Ag2La5Sb (I4/mcm, no. 140), Ag-site Mg, 1 in 8 by PBEsol → energy of substitution 0.54 eV
FeCuBr3I (P1, no. 1), Br-site S (site 2 of 3), 1 in 12 by HSE06 → energy of substitution 1.62 eV
Zr6HfSc (P-6m2, no. 187), Zr-site Ta (site 1 of 2), 1 in 18 by r2SCAN → energy of substitution 0.59 eV
GaTi2N (P63/mmc, no. 194), Ga-site Au, 1 in 8 by PET-OMat-S (machine-learned potential) → energy of substitution 0.38 eV
kesterite Cu2ZnGeS4 (I-4), Na substituting for Cu (site 1 of 2), 1 in 10 by optB88-vdW (remark: doubtful: it includes the strain energy of another functional's geometry) → energy of substitution -1.17 eV
TiHfP (P31m, no. 157), Hf-site Mn, 1 in 9 by r2SCAN+rVV10 (remark: doubtful: it includes the strain energy of another functional's geometry) → energy of substitution 1.62 eV
Zn4Cu3Ag (P4/mmm, no. 123), Cu-site Cd (site 3 of 3), 1 in 12 by HSE06 (remark: doubtful: it includes the strain energy of another functional's geometry) → energy of substitution 0.68 eV
NbLaCa2O6 (R3, no. 146), O-site P (next to 2 Ca, 1 La and 1 Nb), 1 in 18 by PBEsol → energy of substitution 6.28 eV
stannite-type ZnCu2GeTe4, Zn-site As, 1 in 4 by HSE06 (remark: doubtful: it includes the strain energy of another functional's geometry) → energy of substitution 2.49 eV
Fe5Al8 (I-43m), Ge substituting for Al (11-fold site), 1 in 16 by HSE06 (remark: doubtful: it includes the strain energy of another functional's geometry) → energy of substitution 0.57 eV
γ-VH2 (Fm-3m), Sn substituting for V, 1 in 16 by PBEsol → energy of substitution 4.98 eV
Cd5MgTe6 (P2, no. 3), Cd-site Bi (site 3 of 3), 1 in 10 by r2SCAN (remark: doubtful) → energy of substitution 2.23 eV
AgIrMo5Ti (Pmm2, no. 25), Ag-site Mg, 1 in 4 by HSE06 → energy of substitution -0.60 eV
Au4Ti (C2/m, no. 12), Au-site Cd, 1 in 24 by SevenNet-l3i5 (machine-learned potential) → energy of substitution 0.09 eV
In6ZnY (P4/mmm, no. 123), In-site Pb (site 1 of 2), 1 in 24 by PBEsol → energy of substitution 0.12 eV
SnZrS2Te2 (P3m1, no. 156), Sn-site Fe (next to 6 Te), 1 in 8 by HSE06 (remark: doubtful: it includes the strain energy of another functional's geometry) → energy of substitution -0.29 eV
In2NiPd9 (P4/mmm, no. 123), Pd-site Ag (site 3 of 4), 1 in 18 by LDA (remark: doubtful: it includes the strain energy of another functional's geometry) → energy of substitution 0.35 eV
BiAg2NaBr6 (R3, no. 146), Na-site Ca, 1 in 4 by WC (remark: doubtful: it includes the strain energy of another functional's geometry) → energy of substitution -0.59 eV
In2Bi2Se5 (P-3m1), Pb substituting for In, 1 in 14 by rVV10 → energy of substitution -0.14 eV
BaWO4 (P21/m), S substituting for O (site 2 of 3), 1 in 16 by HSE06 (remark: doubtful: it includes the strain energy of another functional's geometry) → energy of substitution 2.59 eV
NbTaCN (P3m1, no. 156), Ta-site Sb (next to 6 C), 1 in 12 by PBEsol → energy of substitution 7.14 eV
CoIr2Ru (I-4m2, no. 119), Ir-site Mn (site 1 of 2), 1 in 16 by mBEEF (remark: doubtful: it includes the strain energy of another functional's geometry) → energy of substitution -1.20 eV
La2MgSi2 (P4/mbm, no. 127), La-site Ca, 1 in 12 by PBEsol → energy of substitution 0.64 eV
SrAgCuSi2 (I-4m2), Pt substituting for Ag, 1 in 5 by vdW-DF3-opt2 (remark: doubtful: it includes the strain energy of another functional's geometry) → energy of substitution -1.60 eV